Computed values

crystal & system & method & remark & result \\
\hline
bare buckled-dimer Si(100)-p(2×2) + F (10.2 nm⁻²) & recoil ejection of F from the surface, kick along the outward normal to the F atom, which has 1 F-Si bond to the surface and is outermost, 1.18 nm² cell at 0 K, one trajectory after a recoil of 6.874 eV & r2SCAN molecular dynamics & - & potential energy change at 6.77 fs 1.72 eV; potential energy change at 15.04 fs 3.50 eV; potential energy change at 25.81 fs 4.75 eV; potential energy change at 37.34 fs 5.48 eV; potential energy change at 54.46 fs 5.87 eV \\
initially bare W(110), then modified (added H: 14.2 per nm²) & recoil ejection of W from the surface, kick along the outward normal to the W atom, which has 10 W-W and 3 W-H bonds to the surface and lies 1.10 Å below the highest atom, 0.85 nm² cell at 0 K, one trajectory after a recoil of 11.39 eV & r2SCAN molecular dynamics & - & potential energy change at 16.19 fs 1.30 eV; potential energy change at 31.59 fs 2.96 eV; potential energy change at 48.99 fs 4.50 eV; potential energy change at 69.98 fs 6.36 eV; potential energy change at 96.1 fs 8.13 eV; potential energy change at 129.1 fs 9.26 eV \\
graphite(0001) surface & one impact of a neutral 5 eV Ar atom, incident at 60° from the normal, on a line that passes 1.42 Å from C at the top and 1.17 Å from C at the top, slab at 0 K, depths below the host's highest atom, negative above it & r2SCAN molecular dynamics & the total energy wasn't well conserved; one trajectory, not a mean & potential energy change at 1.3 fs -0.03 eV; potential energy change at 15.6 fs 0.01 eV; potential energy change at 28.6 fs 0.19 eV; potential energy change at 41.6 fs 0.51 eV; potential energy change at 57.2 fs 0.90 eV; potential energy change at 65 fs 1.02 eV \\
bare Pt(111) & one impact of a neutral 14.3 eV Xe atom, incident at 45° from the normal, on a line that passes 1.71 Å from Pt at the top and 0.47 Å from Pt at the top, slab at 0 K, depths below the host's highest atom, negative above it & r2SCAN molecular dynamics & one trajectory, not a mean & potential energy change at 245.1 fs 3.66 eV; potential energy change at 290 fs 3.00 eV \\